Formula, System, Functional, Average length of the Pt–Br bonds [angstrom], Average length of the Pt–C bonds [angstrom], Shortest intermolecular d(H···H) [angstrom], Shortest Br···H contact between neighbouring molecules [angstrom], Shortest C···H contact between neighbouring molecules [angstrom], Shortest Pt···C contact between neighbouring molecules [angstrom]
solid Pt(cod)(Me)Br, "molecular crystal, space group P212121, 4 formula units per primitive cell", rev-vdW-DF2, 2.479, 2.190, 2.05, 2.73, 2.87, 3.82